When F-43m BeSe(110) on Fm-3m PbSe(100), fit 3 is calculated with r2SCAN+rVV10, the W_sep is 0.262 J m-2, the minimum atom–atom distance between film and substrate is 3.40 Å and the dipole potential step across the interface is -0.0824 eV.

When Ti3Se4(10-10) covered by calcium(111) is calculated with r2SCAN+rVV10, the W_sep is 1.50 J m-2, the minimum atom–atom distance between film and substrate is 2.75 Å and the contact potential difference (CPD) is -1.65 eV.

We ran r2SCAN+rVV10 on lead(001) deposited on baddeleyite-type zirconia(001) and found that its interfacial separation is 2.39 Å.

We ran r2SCAN+rVV10 on Fm-3m Al(100) on Pnma YScO3(001), fit 4 (remark: this method failed a lab check: work of separation) and found that its W_sep is 1.58 J m-2.

When Ag alloyed with Zr (T = 750 K) is calculated with r²SCAN, the ΔG_seg at grain boundaries is -0.144 eV, the ΔE_seg (deepest site) is -0.243 eV and the volume increase per atom of solute in solid solution is 4.83 Å^3.

When orthorhombic BaSc2Te4 (Pnma) is calculated with r²SCAN, the adhesion work on the Ag(001) surface (r2SCAN meta-GGA) is 0.36 J m-2, the interfacial energy with Ag(001) (r2SCAN) is 1.06 J m-2 and the adhesion-to-cohesion ratio for contact with silver (001) at the r²SCAN level is 0.18.

When yttrium nitride (100) covered by magnesium germanium nitride (100) is calculated with r2SCAN+rVV10, the W_sep is 1.40 J m-2, the minimum atom–atom distance between film and substrate is 1.98 Å and the dipole potential step across the interface is 1.21 eV.

When tetragonal Al3SiSr (I4mm) is calculated with r²SCAN, the average volume per atom is 21.2 Å³ per atom.